Simulation summary

PET-MAD-S 1.6 (machine-learned potential) gives a freestanding sheet of Bi2GeTe4 (uniaxially strained in-plane by +1.6%, normal to a shortest lattice vector) an energy relative to the unstrained cell of 1.269 meV/atom and a uniaxial stress, positive in tension of 1.093 N/m.